First-principles data

[r²SCAN+rVV10] monoclinic CaSb2F12 in C2, no. 5: band gap pressure coefficient = -46.2 meV/GPa, calculated band-gap deformation potential dE_g/d ln V = 0.88 eV, calculated volume deformation potential of the minimum direct band gap = 0.92 eV, incompressibility K = 19.0 GPa
[r2SCAN] Nb2Ir2GaSb in I-42d: band gap pressure coefficient = -2.9 meV/GPa, calculated band-gap deformation potential dE_g/d ln V = 0.55 eV, calculated volume deformation potential of the minimum direct band gap = 0.55 eV, incompressibility K = 191 GPa
[r²SCAN+rVV10] 6H-rubidium magnesium chloride: band gap pressure coefficient = 170 meV/GPa, calculated band-gap deformation potential dE_g/d ln V = -5.46 eV, calculated volume deformation potential of the minimum direct band gap = -5.46 eV, incompressibility K = 32.2 GPa
[r²SCAN+U] triclinic Fe5Li5Si7O24 in P1, no. 1: band gap pressure coefficient = -24.1 meV/GPa, calculated band-gap deformation potential dE_g/d ln V = 1.30 eV, calculated volume deformation potential of the minimum direct band gap = 1.08 eV, d ln M/d ln V = 0.03, incompressibility K = 54.0 GPa
[r2SCAN] monoclinic Nd2Si2O7 (neodymium disilicate) in P21/c, no. 14 (remark: 4f levels left out): band gap pressure coefficient = 22.0 meV/GPa, calculated band-gap deformation potential dE_g/d ln V = -2.35 eV, calculated volume deformation potential of the minimum direct band gap = -2.35 eV, incompressibility K = 107 GPa
[r2SCAN] Zn2TeS in P-4m2: band gap pressure coefficient = 27.6 meV/GPa, calculated band-gap deformation potential dE_g/d ln V = -1.68 eV, calculated volume deformation potential of the minimum direct band gap = -1.68 eV, incompressibility K = 61.1 GPa
[r²SCAN+U] triclinic NiAg2TeO6 in P-1, no. 2: band gap pressure coefficient = -4.0 meV/GPa, calculated band-gap deformation potential dE_g/d ln V = 0.34 eV, d ln M/d ln V = 0.14, incompressibility K = 86.0 GPa
[r²SCAN+rVV10] monoclinic ZrBa2Te4 in P21/m, no. 11: band gap pressure coefficient = -119 meV/GPa, calculated band-gap deformation potential dE_g/d ln V = 2.85 eV, calculated volume deformation potential of the minimum direct band gap = 2.85 eV, incompressibility K = 24.0 GPa
[r2SCAN] orthorhombic KVO6HP in Pbca, no. 61: band gap pressure coefficient = 11.4 meV/GPa, calculated band-gap deformation potential dE_g/d ln V = -0.32 eV, calculated volume deformation potential of the minimum direct band gap = -0.32 eV, incompressibility K = 28.4 GPa
[r²SCAN+rVV10] triclinic GeTeSe in P1, no. 1: band gap pressure coefficient = -105 meV/GPa, calculated band-gap deformation potential dE_g/d ln V = 2.07 eV, calculated volume deformation potential of the minimum direct band gap = -0.04 eV, incompressibility K = 19.6 GPa
[r²SCAN+rVV10] orthorhombic BaCl2 in Pnma: band gap pressure coefficient = -48.7 meV/GPa, calculated band-gap deformation potential dE_g/d ln V = 1.76 eV, calculated volume deformation potential of the minimum direct band gap = 1.76 eV, incompressibility K = 36.2 GPa; vs measured: bulk modulus 47.2 GPa
[r²SCAN+rVV10] rhombohedral MgBi2Te4 in R-3m, no. 166: band gap pressure coefficient = -207 meV/GPa, calculated band-gap deformation potential dE_g/d ln V = 6.26 eV, calculated volume deformation potential of the minimum direct band gap = 2.84 eV, incompressibility K = 30.2 GPa
[r2SCAN] monoclinic SrB2Se4 in P21/c, no. 14: band gap pressure coefficient = -43.4 meV/GPa, calculated band-gap deformation potential dE_g/d ln V = 1.72 eV, calculated volume deformation potential of the minimum direct band gap = 1.72 eV, incompressibility K = 39.6 GPa
[r2SCAN] parawollastonite (CaSiO3) in P21/c: band gap pressure coefficient = 37.2 meV/GPa, calculated band-gap deformation potential dE_g/d ln V = -3.80 eV, calculated volume deformation potential of the minimum direct band gap = -4.17 eV, incompressibility K = 102 GPa; vs measured: CaSiO3 (perovskite, Pm-3m): bulk modulus 246 GPa (298 K, extrapolated to zero pressure (unquenchable phase), K0' fixed at 4, XRD compression)
[r2SCAN] Hg6SnP4Cl6 in P213: band gap pressure coefficient = 93.7 meV/GPa, calculated band-gap deformation potential dE_g/d ln V = -4.32 eV, incompressibility K = 46.1 GPa
[r2SCAN] NaCaLaF6 in P3: band gap pressure coefficient = 36.5 meV/GPa, calculated band-gap deformation potential dE_g/d ln V = -2.86 eV, calculated volume deformation potential of the minimum direct band gap = -2.63 eV, incompressibility K = 78.5 GPa
[r2SCAN] tetragonal Nb2Ta3Cu15S20 in P-42m, no. 111: band gap pressure coefficient = 0.7 meV/GPa, calculated band-gap deformation potential dE_g/d ln V = -0.03 eV, incompressibility K = 42.7 GPa
[r²SCAN+rVV10] monoclinic SbAsTe3 in C2/m, no. 12: band gap pressure coefficient = -164 meV/GPa, calculated band-gap deformation potential dE_g/d ln V = 3.75 eV, calculated volume deformation potential of the minimum direct band gap = 0.40 eV, incompressibility K = 22.9 GPa
[r2SCAN] rhombohedral RhScF6 in R-3, no. 148: band gap pressure coefficient = 28.7 meV/GPa, calculated band-gap deformation potential dE_g/d ln V = -0.65 eV, calculated volume deformation potential of the minimum direct band gap = -1.23 eV, incompressibility K = 22.5 GPa
[r²SCAN+rVV10] monoclinic Ba6Se5S in C2/m, no. 12: band gap pressure coefficient = -38.0 meV/GPa, calculated band-gap deformation potential dE_g/d ln V = 1.58 eV, calculated volume deformation potential of the minimum direct band gap = 2.03 eV, incompressibility K = 41.6 GPa
[r²SCAN+rVV10] orthorhombic GaY3Te6 in Cmc21, no. 36: band gap pressure coefficient = -24.9 meV/GPa, calculated band-gap deformation potential dE_g/d ln V = 1.13 eV, calculated volume deformation potential of the minimum direct band gap = 2.12 eV, incompressibility K = 45.2 GPa
[r²SCAN+rVV10] rhombohedral HfP2S6 in R3, no. 146: band gap pressure coefficient = -138 meV/GPa, calculated band-gap deformation potential dE_g/d ln V = 2.58 eV, calculated volume deformation potential of the minimum direct band gap = 3.08 eV, incompressibility K = 18.7 GPa
[r²SCAN+rVV10] Ba3Sb2P in P-62m: band gap pressure coefficient = -0.2 meV/GPa, calculated band-gap deformation potential dE_g/d ln V = 0.01 eV, calculated volume deformation potential of the minimum direct band gap = 0.43 eV, incompressibility K = 34.2 GPa
[r2SCAN] tetragonal LaOS in I4/mmm, no. 139: band gap pressure coefficient = 23.9 meV/GPa, calculated band-gap deformation potential dE_g/d ln V = -1.78 eV, calculated volume deformation potential of the minimum direct band gap = -1.78 eV, incompressibility K = 74.5 GPa
[r2SCAN] monoclinic Na3Sb3O14As2 in P21/c, no. 14: band gap pressure coefficient = 102 meV/GPa, calculated band-gap deformation potential dE_g/d ln V = -9.37 eV, calculated volume deformation potential of the minimum direct band gap = -10.5 eV, incompressibility K = 92.2 GPa
[r²SCAN+U] orthorhombic CrMnMg14O16 in Pmmm, no. 47: band gap pressure coefficient = 19.1 meV/GPa, calculated band-gap deformation potential dE_g/d ln V = -3.16 eV, d ln M/d ln V = 0.08, incompressibility K = 165 GPa
[r2SCAN] monoclinic ThTi2O6 (thorium titanate) in C2/c, no. 15: band gap pressure coefficient = 9.4 meV/GPa, calculated band-gap deformation potential dE_g/d ln V = -1.58 eV, calculated volume deformation potential of the minimum direct band gap = -1.10 eV, incompressibility K = 168 GPa
[r2SCAN] double perovskite ReLa2LiO6: band gap pressure coefficient = -1.9 meV/GPa, calculated band-gap deformation potential dE_g/d ln V = 0.19 eV, calculated volume deformation potential of the minimum direct band gap = 0.76 eV, d ln M/d ln V = 0.29, incompressibility K = 102 GPa
[r²SCAN+rVV10] monoclinic AgYTeSe in P21, no. 4: band gap pressure coefficient = -24.9 meV/GPa, calculated band-gap deformation potential dE_g/d ln V = 1.35 eV, calculated volume deformation potential of the minimum direct band gap = 1.34 eV, incompressibility K = 54.2 GPa
[r²SCAN+U] NiAlCrO4 in P4122: band gap pressure coefficient = 8.0 meV/GPa, calculated band-gap deformation potential dE_g/d ln V = -1.77 eV, calculated volume deformation potential of the minimum direct band gap = -1.65 eV, d ln M/d ln V = 0.14, incompressibility K = 222 GPa
[r2SCAN] orthorhombic Sc2CaS4 in Cmcm, no. 63: band gap pressure coefficient = -39.2 meV/GPa, calculated band-gap deformation potential dE_g/d ln V = 3.04 eV, calculated volume deformation potential of the minimum direct band gap = 2.17 eV, incompressibility K = 77.7 GPa
[r2SCAN] tetragonal Cu2YLaO2S2 in P4mm, no. 99: band gap pressure coefficient = 48.2 meV/GPa, calculated band-gap deformation potential dE_g/d ln V = -4.45 eV, calculated volume deformation potential of the minimum direct band gap = -4.45 eV, incompressibility K = 92.5 GPa